First-principles data

Q: What does HSE give for the Ge–O complex (Ge_Si–O_i) in alpha-quartz SiO2 in P3221, trigonal (charge +1, spin 1/2, about C1 symmetry, nucleus: O with 1 O at 1.31 Å and 1 Si at 1.76 Å, part of the defect, 1.31 Å from the atom with the most spin)?
A: The smallest-magnitude principal value of the ¹⁷O hyperfine tensor is 34.2 MHz, the ¹⁷O HFC principal value A_ii (second largest in magnitude) is 37.9 MHz, the largest-magnitude principal value of the ¹⁷O hyperfine tensor is -209 MHz and the core-polarisation term of the isotropic ¹⁷O HFCC is 66.5 MHz.

Q: What does HSE give for a C substitutional on Al (CAl) in sapphire (Al2O3) (charge +3, spin 1, about C1 symmetry, nucleus: O with 3 Al at 1.88 to 2.00 Å, with the most spin, mean of 2 alike)?
A: The smallest-magnitude principal value of the ¹⁷O hyperfine tensor is 31.6 MHz, the ¹⁷O HFC principal value A_ii (second largest in magnitude) is 33.0 MHz, the largest-magnitude principal value of the ¹⁷O hyperfine tensor is -142 MHz and the core-polarisation term of the isotropic ¹⁷O HFCC is 49.3 MHz.

Q: What does HSE give for the F–vacancy complex (FO–VO) in ordered Hf0.5Zr0.5O2 in Pc, monoclinic (polar orthorhombic phase, Hf and Zr in alternate (001) planes, charge 0, spin 1/2, on the O site with 2 Hf and 1 Zr at a mean 2.11 Å and the O site with 2 Hf and 2 Zr at a mean 2.19 Å, about C1 symmetry, nucleus: O with 2 Hf at 2.03 to 2.13 Å and 1 Zr at 2.17 Å, 5.0 Å from the atom with the most spin)?
A: The smallest-magnitude principal value of the ¹⁷O hyperfine tensor is -3.67 MHz, the ¹⁷O HFC principal value A_ii (second largest in magnitude) is -3.72 MHz, the largest-magnitude principal value of the ¹⁷O hyperfine tensor is -6.42 MHz and the core-polarisation term of the isotropic ¹⁷O HFCC is 0.56 MHz.

Q: What does HSE give for the C–vacancy complex (CN–VN) in sinoite (Si2N2O) (charge +3, spin 1/2, about C1 symmetry, nucleus: O with 2 Si at 1.62 to 1.63 Å, 2.79 Å from the atom with the most spin)?
A: The smallest-magnitude principal value of the ¹⁷O hyperfine tensor is -1.11 MHz, the ¹⁷O HFC principal value A_ii (second largest in magnitude) is -1.14 MHz, the largest-magnitude principal value of the ¹⁷O hyperfine tensor is -14.3 MHz and the core-polarisation term of the isotropic ¹⁷O HFCC is 3.39 MHz.

Q: What does HSE give for Ti on Zr's site in monoclinic ZrO2 in P21/c (charge +2, spin 1, about C1 symmetry, nucleus: O with 1 Ti at 2.17 Å, 2 Zr at 2.19 to 2.20 Å and 3 O at 2.38 to 2.48 Å, 2.47 Å from the atom with the most spin) (remark: a lower, rearranged state exists)?
A: The smallest-magnitude principal value of the ¹⁷O hyperfine tensor is 31.0 MHz, the ¹⁷O HFC principal value A_ii (second largest in magnitude) is 32.4 MHz, the largest-magnitude principal value of the ¹⁷O hyperfine tensor is -138 MHz and the core-polarisation term of the isotropic ¹⁷O HFCC is 48.8 MHz.

Task: estimate the HSE result for a Ru substitutional on Hf (RuHf) in monoclinic HfO2 (charge +1, spin 3/2, about C1 symmetry, nucleus: O with 1 Ru at 2.06 Å and 3 Hf at 2.18 to 2.31 Å, 2.06 Å from the atom with the most spin).
Answer: smallest-magnitude principal value of the ¹⁷O hyperfine tensor 0.95 MHz, ¹⁷O HFC principal value A_ii (second largest in magnitude) -5.33 MHz, largest-magnitude principal value of the ¹⁷O hyperfine tensor -9.20 MHz and core-polarisation term of the isotropic ¹⁷O HFCC 2.99 MHz

Task: estimate the HSE result for a Co substitutional on In (CoIn) in c-In2O3 (charge +1, spin 1/2, on the In site with 6 O at a mean 2.18 Å, about S6 symmetry, nucleus: O with 4 In at 2.11 to 2.24 Å, 4.02 Å from the atom with the most spin, mean of 6 alike).
Answer: smallest-magnitude principal value of the ¹⁷O hyperfine tensor -0.08 MHz, ¹⁷O HFC principal value A_ii (second largest in magnitude) -0.80 MHz, largest-magnitude principal value of the ¹⁷O hyperfine tensor -1.66 MHz and core-polarisation term of the isotropic ¹⁷O HFCC -0.08 MHz

Q: What does HSE give for a Fe substitutional on Ga (FeGa) in beta-Ga2O3 (charge +1, spin 2, on the Ga site with 6 O at a mean 2.00 Å, about C1 symmetry, nucleus: O with 1 Fe at 1.84 Å and 2 Ga at 1.90 to 2.06 Å, 1.84 Å from the atom with the most spin) (remark: the ground state is unsure)?
A: The smallest-magnitude principal value of the ¹⁷O hyperfine tensor is 1.42 MHz, the ¹⁷O HFC principal value A_ii (second largest in magnitude) is -8.68 MHz, the largest-magnitude principal value of the ¹⁷O hyperfine tensor is -14.1 MHz and the core-polarisation term of the isotropic ¹⁷O HFCC is 1.06 MHz.

Q: What does HSE give for the Hf–O complex (Hf_In–O_i) in InGaZnO4 in P2/m, monoclinic (Ga and Zn ordered in rows, charge +2, spin 1/2, on the In site with 6 O at a mean 2.19 Å, about Cs symmetry, nucleus: O with 1 O at 1.32 Å and 2 In at 2.26 to 2.27 Å, part of the defect, 1.32 Å from the atom with the most spin)?
A: The smallest-magnitude principal value of the ¹⁷O hyperfine tensor is 36.5 MHz, the ¹⁷O HFC principal value A_ii (second largest in magnitude) is 40.2 MHz, the largest-magnitude principal value of the ¹⁷O hyperfine tensor is -172 MHz and the core-polarisation term of the isotropic ¹⁷O HFCC is 56.7 MHz.

Task: estimate the HSE result for an Al substitutional on Ti (AlTi) in rutile TiO2 in P42/mnm, tetragonal (charge 0, spin 1/2, about C1 symmetry, nucleus: O with 3 Ti at 1.95 to 1.96 Å, 2.73 Å from the atom with the most spin, mean of 2 alike).
Answer: smallest-magnitude principal value of the ¹⁷O hyperfine tensor 0.29 MHz, ¹⁷O HFC principal value A_ii (second largest in magnitude) 0.39 MHz, largest-magnitude principal value of the ¹⁷O hyperfine tensor -10.1 MHz and core-polarisation term of the isotropic ¹⁷O HFCC 2.77 MHz

Q: What does HSE give for the N–vacancy complex (NO–VZn) in zincite (ZnO) (charge -2, spin 1/2, about Cs symmetry, nucleus: O with 3 Zn at 1.88 to 1.89 Å, 3.6 Å from the atom with the most spin, mean of 2 alike)?
A: The smallest-magnitude principal value of the ¹⁷O hyperfine tensor is -0.63 MHz, the ¹⁷O HFC principal value A_ii (second largest in magnitude) is -0.64 MHz, the largest-magnitude principal value of the ¹⁷O hyperfine tensor is -3.04 MHz and the core-polarisation term of the isotropic ¹⁷O HFCC is 0.50 MHz.

Q: What does HSE give for an O interstitial (O_i) in hexagonal La2O3 in P-3m1, trigonal (charge -1, spin 1/2, about C2h symmetry, nucleus: O with 4 La at 2.35 to 2.41 Å and 1 O at 2.47 Å, 2.47 Å from the atom with the most spin, mean of 2 alike) (remark: this charge is never the stable one)?
A: The smallest-magnitude principal value of the ¹⁷O hyperfine tensor is -3.37 MHz, the ¹⁷O HFC principal value A_ii (second largest in magnitude) is -3.50 MHz, the largest-magnitude principal value of the ¹⁷O hyperfine tensor is -58.8 MHz and the core-polarisation term of the isotropic ¹⁷O HFCC is 15.9 MHz.